Computed values

DFT-r2SCAN run on BaSiS3 in P-1 finished: density ρ = 3.18 g/cm³, decomposition energy (negative if stable) = 23 meV atom⁻¹, atomisation energy per atom = 4.66 eV per atom
anisotropic Eliashberg theory in PBEsol run on LiMoTi₂ in No. 225 finished: critical temperature within the anisotropic Migdal–Eliashberg formalism = 0.5 K